DFT results

Compound & System & Functional & Remark & Result \\
\hline
free-standing (110) slab of polar orthorhombic (Pca21) HfO$_2$ with 8 cation layers & polar axis along c, under -3% biaxial strain, clean surfaces & r2SCAN+rVV10 & this method missed its lab check; it may have no barrier to the lower form; only metastable & change from the bulk in the spacing between cation layers 1 and 2 (counted from the surface, mean of both faces) -15.2 %; change from the bulk in the spacing between cation layers 2 and 3 (counted from the surface, mean of both faces) 6.9 %; change from the bulk in the spacing between cation layers 3 and 4 (counted from the surface, mean of both faces) -4.5 %; change from the bulk in the spacing between cation layers 4 and 5 (counted from the surface, mean of both faces) 2.5 % \\
a free-standing (001) film of 6 cation layers cut from tetragonal (P42/nmc) ZrO2 & indexed on a 3.6 × 3.6 × 5.2 Å cell, with 1 HF taken up on each face per 26 Å² cell & r2SCAN+rVV10 & not checked against measurements; the film left that phase as it relaxed, and what it became depends on the search & change from the bulk in the spacing between cation layers 1 and 2 (counted from the surface, mean of both faces) 1.5 %; change from the bulk in the spacing between cation layers 2 and 3 (counted from the surface, mean of both faces) 1.4 %; change from the bulk in the spacing between cation layers 3 and 4 (counted from the surface, mean of both faces) 1.4 % \\
freestanding Hf$_{0.5}$Zr$_{0.5}$O$_2$ membrane with (001) faces and 6 cation layers, derived from the monoclinic P21/c polymorph & alternating Hf and Zr planes, 2 O per surface per 27 Å² cell replaced by 2 F each & r2SCAN+rVV10 & not checked against measurements & change from the bulk in the spacing between cation layers 1 and 2 (counted from the surface, mean of both faces) 1.1 %; change from the bulk in the spacing between cation layers 2 and 3 (counted from the surface, mean of both faces) -0.2 %; change from the bulk in the spacing between cation layers 3 and 4 (counted from the surface, mean of both faces) -0.2 % \\